Simulation summary

## Ga₄SSe₃ in Cm, free-standing 2D crystal, 1 layer
r²SCAN+D3(BJ) results
cleavage energy: 0.3 J/m²

## MoS₅SeW₂ in Cm, free-standing 2D crystal, 2 layers
PET-MAD-S 1.6+D3(BJ) (machine-learned potential) results
cleavage energy: 0.5 J/m²

## Pt₂SSe₃ in Cm, free-standing 2D crystal, 1 layer
LDA results
cleavage energy: 0.5 J/m²

## sodium hexachloroniobate (NaNbCl₆) in P2₁/c, free-standing 2D crystal, 2 layers
MACE-MPA-0+D3(BJ) (machine-learned potential) results
cleavage energy: 0.3 J/m²

## MgPb3I8 in P2/m, sheet, 1 layer
PET-MAD-S 1.6+D3(BJ) (machine-learned potential) results
cleavage energy: 0.2 J/m²

## Ga₄In₂S₅Se in Cm, free-standing 2D crystal, 2 layers
SevenNet-l3i5+D3(BJ) (machine-learned potential) results
cleavage energy: 0.3 J/m²

## Mo₂S₆W in Cm, free-standing 2D crystal, 3 layers
PBE+D3(BJ) results
cleavage energy: 0.6 J/m²

## boron nitride (BN) in P6̄m2, free-standing 2D crystal, 3 layers
LDA results
cleavage energy: 0.2 J/m²

## Hf2N2ClBr in R3m, sheet, 1 layer
PET-OMat-S+D3(BJ) (machine-learned potential) results
cleavage energy: 0.3 J/m²

## I₂N₂TiZr in Pmm2, free-standing 2D crystal, 2 layers
MACE-MPA-0+D3(BJ) (machine-learned potential) results
cleavage energy: 0.3 J/m²

## Hf₂Se₆Zr in P3̄1m, free-standing 2D crystal, 1 layer
SevenNet-l3i5+D3(BJ) (machine-learned potential) results
cleavage energy: 0.4 J/m²

## SSe₂Sn₄Te in Pm, free-standing 2D crystal, 2 layers
rev-vdW-DF2 results
remark: doubtful
cleavage energy: 0.4 J/m²

## 3R-MoSSe in R3m, free-standing 2D crystal, 2 layers
PBE+D3(BJ) results
cleavage energy: 0.6 J/m²

## carbon (C) in Fmmm, free-standing 2D crystal, 2 layers
r²SCAN+rVV10 results
cleavage energy: 0.4 J/m²

## Ga₂SeTe in P3m1, free-standing 2D crystal, 4 layers
PBEsol+D3(BJ) results
cleavage energy: 0.5 J/m²

## SSeW in R3m, free-standing 2D crystal, 5 layers
PBE+D3(BJ) results
cleavage energy: 0.7 J/m²

## Bi₂InSbTe₆ in Cm, free-standing 2D crystal, 1 layer
PBE+D3(BJ) results
cleavage energy: 0.5 J/m²

## Sb₄SeTe₅ in C2/m, free-standing 2D crystal, 1 layer
LDA results
cleavage energy: 0.4 J/m²

## LuOBiS2 in P4/nmm, sheet, 2 layers
SevenNet-l3i5+D3(BJ) (machine-learned potential) results
cleavage energy: 0.7 J/m²

## orthorhombic arsenic, free-standing 2D crystal, 2 layers
PBE+D3(BJ) results
cleavage energy: 0.7 J/m²

## ZrSSe in R3m, sheet, 2 layers
LDA results
cleavage energy: 0.3 J/m²

## S₃Sb₄SeTe₂ in Pm, free-standing 2D crystal, 1 layer
PET-OMat-S+D3(BJ) (machine-learned potential) results
cleavage energy: 0.3 J/m²

## indium monosulfide (InS) in C2/m, free-standing 2D crystal, 3 layers
PBE+D3(BJ) results
cleavage energy: 0.6 J/m²

## CdPSe₃ in R3̄, free-standing 2D crystal, 1 layer
PET-OMat-S+D3(BJ) (machine-learned potential) results
cleavage energy: 0.3 J/m²